{"compound": "orthorhombic Lu2Ni2In", "space_group": "Cmmm, orthorhombic", "system": "top surface (110), transport within that plane at right angles to [001], monocrystalline, completely diffuse boundary scattering, cell chosen with a < b", "method": "r²SCAN + a Boltzmann size-effect model", "remark": "not checked against measurements; its bulk resistivity comes from a calculation that missed its lab check", "ρ(295 K) of a square wire, w = h = 5 nm [micro-ohm cm]": 80.0, "ρ(295 K) of a square wire, w = h = 10 nm [micro-ohm cm]": 56.2, "ρ(295 K) of a square wire, w = h = 20 nm [micro-ohm cm]": 44.1}
{"compound": "orthorhombic Ca2Pt2Cd", "space_group": "Immm, orthorhombic", "system": "J ⟂ [1-10] within the (111) surface plane, single crystal, Fuchs-Sondheimer-type diffuse surfaces with p = 0", "method": "r²SCAN + a Boltzmann size-effect model", "remark": "not checked against measurements; its bulk resistivity comes from a calculation that missed its lab check", "ρ(295 K) of a square wire, w = h = 5 nm [micro-ohm cm]": 52.9, "ρ(295 K) of a square wire, w = h = 10 nm [micro-ohm cm]": 32.6, "ρ(295 K) of a square wire, w = h = 20 nm [micro-ohm cm]": 22.4}
{"compound": "orthorhombic Pd3Be", "space_group": "Cmcm, orthorhombic", "system": "monocrystalline, zero surface specularity, mean over crystallographic orientations", "method": "PBEsol + a Boltzmann size-effect model", "remark": "not checked against measurements; its bulk resistivity comes from a calculation that missed its lab check", "ρ(295 K) of a square wire, w = h = 5 nm [micro-ohm cm]": 32.5, "ρ(295 K) of a square wire, w = h = 10 nm [micro-ohm cm]": 19.9, "ρ(295 K) of a square wire, w = h = 20 nm [micro-ohm cm]": 13.4, "ρ(295 K) of a square wire, w = h = 50 nm [micro-ohm cm]": 9.52}
{"compound": "tetragonal Lu2Au2In", "space_group": "P4/mbm, tetragonal", "system": "J ⟂ [001] within the (110) surface plane, single crystal, Fuchs-Sondheimer-type diffuse surfaces with p = 0", "method": "RPBE + a Boltzmann size-effect model", "remark": "not checked against measurements; its bulk resistivity comes from a calculation that missed its lab check; the phonons aren't converged; the lattice has imaginary phonons at 295 K in one or more functionals", "ρ(295 K) of a square wire, w = h = 5 nm [micro-ohm cm]": 97.0, "ρ(295 K) of a square wire, w = h = 10 nm [micro-ohm cm]": 76.5, "ρ(295 K) of a square wire, w = h = 20 nm [micro-ohm cm]": 65.5}
{"compound": "hexagonal TiRuP", "space_group": "P-62m, hexagonal", "system": "J ⟂ [0001] within the (10-10) surface plane, single crystal, Fuchs-Sondheimer-type diffuse surfaces with p = 0", "method": "RPBE + a Boltzmann size-effect model", "remark": "not checked against measurements; its bulk resistivity comes from a calculation that missed its lab check; the phonons aren't converged; the lattice has imaginary phonons at 295 K in one or more functionals; the mean free path is too short for Boltzmann transport to be reliable", "ρ(295 K) of a square wire, w = h = 5 nm [micro-ohm cm]": 863, "ρ(295 K) of a square wire, w = h = 10 nm [micro-ohm cm]": 831, "ρ(295 K) of a square wire, w = h = 20 nm [micro-ohm cm]": 815}
{"compound": "orthorhombic CaAg2", "space_group": "Imma, orthorhombic", "system": "J ⟂ [1-11] within the (110) surface plane, single crystal, Fuchs-Sondheimer-type diffuse surfaces with p = 0", "method": "r²SCAN + a Boltzmann size-effect model", "remark": "not checked against measurements; its bulk resistivity comes from a calculation that missed its lab check", "ρ(295 K) of a square wire, w = h = 5 nm [micro-ohm cm]": 42.3, "ρ(295 K) of a square wire, w = h = 10 nm [micro-ohm cm]": 25.3, "ρ(295 K) of a square wire, w = h = 20 nm [micro-ohm cm]": 16.6}
{"compound": "orthorhombic HfAu3", "space_group": "Pmmn, orthorhombic", "system": "top surface (001), transport within that plane at right angles to [100], monocrystalline, completely diffuse boundary scattering, cell chosen with a < b", "method": "r²SCAN + a Boltzmann size-effect model", "remark": "not checked against measurements; its bulk resistivity comes from a calculation that missed its lab check", "ρ(295 K) of a square wire, w = h = 5 nm [micro-ohm cm]": 29.9, "ρ(295 K) of a square wire, w = h = 10 nm [micro-ohm cm]": 22.1, "ρ(295 K) of a square wire, w = h = 20 nm [micro-ohm cm]": 18.1}